First-principles data

compound	symmetry	method	remark	formation energy [eV atom⁻¹]
Al2B3N5	C2	PBE	doubtful: it includes the strain energy of another functional's geometry	-1.04